Computed values

pristine TiN(100) compared to amorphous Si$_{3}$N$_{4}$ bearing NH$_{2}$ (4.3 nm⁻²) and NH (4.3 nm⁻²), initial uptake of tricarbonyl(trimethylenemethane)ruthenium after the inhibitor butanal (100 Pa; a full layer wherever it stays), precursor partial pressure 10 Pa by transition-state theory on optB88-vdW//r2SCAN+rVV10 (no better than guessing on published processes) (remark: r2SCAN+rVV10 missed its lab check on sticking probabilities; first steps on ideal surfaces, not a film's selectivity; one patch of a glass that a learned potential made; the limits are for a further step that takes 1 s or no time; the slab has a lower form; this approach missed its lab check on selectivity; uptake on TiN(100) is rough) → lower bound on log10 of the TiN(100):Si$_{3}$N$_{4}$ uptake-rate ratio at 150 °C -21.1, lower bound on log10 of the TiN(100):Si$_{3}$N$_{4}$ uptake-rate ratio at 250 °C -18.1, lower bound on log10 of the TiN(100):Si$_{3}$N$_{4}$ uptake-rate ratio at 350 °C -17.2, upper limit of log10 of the uptake rate on TiN(100) over that on Si$_{3}$N$_{4}$ at 150 °C -16.2, upper limit of log10 of the uptake rate on TiN(100) over that on Si$_{3}$N$_{4}$ at 250 °C -12.7, upper limit of log10 of the uptake rate on TiN(100) over that on Si$_{3}$N$_{4}$ at 350 °C -10.5